First-principles data

We ran HSE06@PBE on alpha-gallium(III) oxide (0001) (R$\bar{3}$c) (11.2 Å slab) and found that its calculated band gap is 4.55 eV. In experiments on bulk Ga2O3 (α, corundum, R-3c), the band gap is 5.1 eV. When a film with its surfaces parallel to the (11$\bar{2}$0) planes of aluminum antimonide (about 11 Å thick, with phosphorus in place of the outermost antimony) is calculated with HSE06, the calculated band gap is 1.94 eV.